According to r2SCAN+rVV10 with HSE06 band edges, the Sn(Ga) defect in GaPSiSr2 (P2_1/m, no. 11) (remark: further charges may be stable) has an unpaired electron number in the q = +1 state of 0.00 and an unpaired electron number in the q = 0 state of 1.